The hydrogen-tungsten pair (H_i–W_Hf) in ordered Hf0.5Zr0.5O2 (#7) (N↑ − N↓ equivalent to 1 μB at q = +2 and 2 μB at q = +1, higher-lying local minimum at q = +1) was studied in DD-r2SCAN (remark: the pair isn't bound at some charges; the host also self-traps holes; such barriers missed their lab check, and real ones can be far lower), where its ΔE_b for h⁺ capture (Marcus), initial charge state +1 equals 1.70 eV.
Within r2SCAN+rVV10, a loss peak (mostly the antisymmetric stretch of H bonded to Mo and Si; the lower in wavenumber of 2 such) in the infrared difference spectrum (after less before, reacting groups only, field normal to the surface, 20 cm-1 line width) of the step SiH2Cl* → SiH2* + Cl* (earlier: SiH2Cl2 dissociates at its bond to Cl) on bare molybdenum (110) substrate (computational cell 1.1 nm² in area) (remark: not checked against measurements; the product may have lower forms) is found to have an IR band strength lost per cell, taken as that of one line with the same peak amplitude of 1.5 km/mol.